gallium telluride, nanosheet
functional: r2SCAN+rVV10
E_vac − E_VBM: 5.6 eV

SnBiSbTe4, sheet, two layers, turned 180°, Te over a deeper Te
functional: PW91
remark: doubtful
E_vac − E_VBM: 4.8 eV

CdBr2, sheet, two layers, parallel, Br over a deeper Br
functional: HSEsol
E_vac − E_VBM: 8.1 eV

InGaSeTe, nanosheet, two layers, turned 180°, Se over In
functional: HSE06@PBE
remark: doubtful
E_vac − E_VBM: 5.1 eV

zirconium disulfide, nanosheet
functional: rSCAN
E_vac − E_VBM: 6.8 eV

lead selenide, nanosheet, two layers, turned 180°, Pb over Pb
functional: HSE06@PBE
remark: doubtful
E_vac − E_VBM: 6.3 eV

SnSSe, nanosheet, two layers, turned 180°, S over S
functional: r2SCAN+D3(BJ)
remark: doubtful
E_vac − E_VBM: 6.1 eV

ordered GaSe0.5S0.5, nanosheet, two layers, turned 180°, S over a hollow
functional: HSEsol
remark: doubtful
E_vac − E_VBM: 6.0 eV